compound & case & method & remark & energy barrier measured from the isolated adsorbed reactants [eV] \\
\hline
hydrogen abstraction from H$_2$O$_2$* by acac*, yielding OOH* and Hacac*, on Ir(111) & Hacac: acetylacetone (enol), acac: acetylacetonate & r²SCAN+rVV10//rev-vdW-DF2 & the same calculation in rev-vdW-DF2 missed its lab check; a lower minimum lies just before the saddle; the top lies below the separated reactants or products & -0.11 \\
the reaction Ru(acac)2(CO)2* + O* → Ru(acac)(CO)2* + CH3C(O)2CHC(CH3)O* on Ru(10-15) & acac: acetylacetonate & rev-vdW-DF2 & this method missed its lab check; a much lower path may exist; DFT didn't follow the whole path & 1.39 \\
hydrogen abstraction from NH$_3$* by acac*, yielding NH$_2$* and Hacac*, on Ni(111) & Hacac: acetylacetone (enol), acac: acetylacetonate & RPBE//rev-vdW-DF2 & - & 1.08 \\
adsorbed AlH$_3$Cl + adsorbed Cu → adsorbed AlH$_2$Cl + adsorbed CuH on Al-terminated θ-CuAl$_2$(001) & - & RPBE//rev-vdW-DF2 & the surface itself rearranges; the saddle has no imaginary mode on a rigid slab & 0.08 \\
surface reaction AlH(CH$_3$)$_2$* + RhF$_6$* ⟶ AlH(CH$_3$)$_2$F* + RhF$_5$* on the Al/Rh-terminated RhAl(110) slab & - & optB88-vdW//rev-vdW-DF2 & the same calculation in rev-vdW-DF2 missed its lab check; a bond is so stretched that an adsorbate may be little more than its pieces; only an estimate, as no saddle converged & 0.10 \\
reaction Ni(tmeda)(CH3)Cl* + H* → Ni(tmeda)Cl* + CH4* on Al/Ni-terminated NiAl(110) & tmeda: tetramethylethylenediamine & RPBE//rev-vdW-DF2 & a bond is so stretched that an adsorbate may be little more than its pieces; a lower minimum lies just before the saddle & 0.18 \\
elementary step Ta(C$_2$H$_5$)I$_4$(ads) + H(ads) → TaI$_4$(ads) + C$_2$H$_6$(ads) on the Al-terminated (110) surface of Al$_3$Ta & - & RPBE//rev-vdW-DF2 & - & 0.60 \\
reaction Mo(EtCp)2* + O* → Mo(cyclo[C(CH2CH2)CHCHCHCH])(EtCp)* + OH* on Mo(110) & - & optB88-vdW//rev-vdW-DF2 & the same calculation in rev-vdW-DF2 missed its lab check & 1.62 \\